First-principles data

Calculations on triclinic C6H18N16O6 (P-1) with r2SCAN+rVV10 yield a nitrogen 2p occupation number per atom of 3.5 and an occupied N 2p band center relative to the valence band maximum of -4.78 eV.
Calculations on Tl3GdI6 (C2) with r2SCAN+rVV10 yield a thallium 6s occupation number per atom of 2.0, an occupied Tl 6s band center relative to the valence band maximum of -4.04 eV, a thallium 6p occupation number per atom of 1.0, a gadolinium 5d occupation number per atom of 1.8, a gadolinium 4f occupation number per atom of 7.1 and an occupied Gd 4f band center relative to the valence band maximum of -4.99 eV.